| compound | space group | case | theory | remark | Q (V_Mo mechanism, equilibrium, Mo-rich, from the most stable site) [eV] | equilibrium activation energy for diffusion by the Mo vacancy mechanism, relative to its most stable site (Al-rich limit) [eV] |
|---|---|---|---|---|---|---|
| cubic Mo$_3$Al | Pm$\bar{3}$n, #223 | Cu impurity, element-rich limits at μ$_i$ = μ$_i$(pure element) or where a vacancy formation energy reaches zero, other compounds neglected | RPBE on r2SCAN geometries | the same calculation in r2SCAN missed its lab check; this route is in doubt | 6.53 | 5.00 |